With r²SCAN+rVV10 with HSE06 band edges, we obtain for V on Mg's site in Mg3HgSe4 (space group Pmn21) (site 4b at 0.25 0.33 0.5) a zero phonon line (hole capture at charge 0) of 1.85 eV, a relaxation energy (hole capture at charge 0) of 0.48 eV, a mean phonon energy (hole capture at charge 0) of 23 meV, a lower bound on the Huang Rhys factor (hole capture at charge 0) of 21.4, a classical barrier to nonradiative capture (hole capture at charge 0) of 0.96 eV and an emission peak if radiative (hole capture at charge 0) of 1.36 eV.

Calculations on the La_Ba defect in orthorhombic Ba3S4SnTe (space group #63) (site 4c at 0 0.05 0.25) with r²SCAN+rVV10 with HSE06 band edges yield a transition level above valence band (+1/-1) of 1.77 eV and a transition level below conduction band (+1/-1) of 0.98 eV.

Calculations on a vacancy of Zn next to a vacancy of Zn in zinc-blende ZnSe (space group F-43m) with r2SCAN (remark: v_Zn–v_Zn can rearrange into a lower defect) yield a lowest energy found relative to the nearest pair (charge -4, 5.67 Å apart) of -0.60 eV.

Calculations on Hf on Y's site next to N on O's site in cubic Y2O3 (space group Ia-3) with r2SCAN (remark: at or just beyond a band edge in HSE06) yield a transition level above valence band (-1/-2) of 5.12 eV.

With HSE06, we obtain for a vacancy of Ge next to interstitial O in zinc-blende SiGe (space group F-43m) (an ordered alloy) (remark: the host may rearrange around v_Ge–O_i(-1); v_Ge–O_i can rearrange into a lower defect) a net spin moment (charge -1) of 1 μB.

Calculations on La on Zr's site next to N on O's site in monoclinic ZrO2 (space group P21/c) with HSE06 (remark: the host may rearrange around La_Zr–N_O(+6); La_Zr–N_O(+6) may not be converged; the host may rearrange around La_Zr(+1)) yield a binding energy (positive if they attract) (La_Zr(+1) + N_O(+5) → La_Zr–N_O(+6)) of 1.31 eV.

With r²SCAN with HSE06 band edges, we obtain for the H_i defect in orthorhombic Ga4LaNaS8 (space group #70) a transition level above valence band (+1/-1) of 2.11 eV and a transition level below conduction band (+1/-1) of 1.11 eV.

Calculations on the v_Ba defect in orthorhombic Ba2GaTe5Y (space group #36) (site 4a at 0 0.13 0.36) with r²SCAN+rVV10 with HSE06 band edges (remark: further charges may be stable) yield a transition level above valence band (+2/0) of 0.28 eV, a transition level below conduction band (+2/0) of 0.80 eV, a transition level above valence band (-1/-2) of 0.60 eV and a transition level below conduction band (-1/-2) of 0.48 eV.